Calculations on an O atom (bonded to 2 Ga and 1 Zn; 3.73 Å from the defect) at interstitial H (charge -1; as a hydroxyl; nearest metals Ga at 2.2 Å, Zn at 2.4 Å, In at 2.7 Å, Ga at 2.8 Å and Zn at 2.9 Å) in amorphous InGaZnO4 of low density (5.53 g/cm³) with r2SCAN (remark: such values missed their lab check; a learned potential made the glass; metals trap two of the electrons, and in HSE06 such forms are almost never as stable as charge +1; includes a lasting rearrangement of the glass) yield an oxygen-17 quadrupolar coupling C_Q of 4.97 MHz and an electric field gradient asymmetry parameter of 0.42.